PET-OMat-S+D3(BJ) (machine-learned potential) predicts that HfSnS2Se2 (P2/m) has a shear modulus (Hill average) of 22.00 GPa, a Young's modulus (Hill average) of 55.24 GPa and a Poisson's ratio (Hill average) of 0.256.

MACE-MPA-0 (machine-learned potential) predicts that BeNi3Al2 (Cmmm) has a shear modulus (Hill average) of 77.28 GPa and a Young's modulus (Hill average) of 201.9 GPa.

MACE-MPA-0 (machine-learned potential) gives WIrO4 (Cmmm) (remark: doubtful: it relaxed to a cell whose proportions differ from the given one's by over 8%) a shear modulus (Hill average) of 84.31 GPa and a Young's modulus (Hill average) of 225.8 GPa.

PET-OMAD-S (machine-learned potential) gives Ga4C3 (R-3m) a shear modulus (Hill average) of 89.48 GPa, a Young's modulus (Hill average) of 221.2 GPa, an elastic constant C11 of 292.5 GPa, an elastic constant C12 of 109.6 GPa, an elastic constant C13 of 59.97 GPa and an elastic constant C33 of 231.8 GPa.

PET-OMat-S (machine-learned potential) predicts that magnesium germanium nitride (P3m1) has a shear modulus (Hill average) of 70.91 GPa, a Young's modulus (Hill average) of 179.0 GPa, an elastic constant C11 of 227.9 GPa, an elastic constant C12 of 89.88 GPa, an elastic constant C13 of 52.28 GPa and an elastic constant C33 of 283.9 GPa.

SevenNet-0 (machine-learned potential) gives Y2PS (P4/mmm) a shear modulus (Hill average) of 40.33 GPa, a Young's modulus (Hill average) of 105.3 GPa and an energy of mixing from YS and YP in the Fm-3m structure of -72.69 meV/atom.

PBEsol gives WCr2Si6 (C222) a shear modulus (Hill average) of 159.5 GPa, a Young's modulus (Hill average) of 384.2 GPa, a Poisson's ratio (Hill average) of 0.204, a longitudinal speed of sound in a polycrystal of 7.923 km/s and a transverse speed of sound in a polycrystal of 4.829 km/s.

MACE-MPA-0 (machine-learned potential) gives Na2Ga2Si3GeO12 (P1) a shear modulus (Hill average) of 58.96 GPa, a Young's modulus (Hill average) of 149.3 GPa, a highest zone-centre vibration of the computed cell of 1001 cm⁻¹, an energy of mixing from NaGaSi2O6 and NaGaGe2O6 in the C2/c structure of 3.119 meV/atom, a Poisson's ratio (Hill average) of 0.266 and a longitudinal speed of sound in a polycrystal of 6.830 km/s.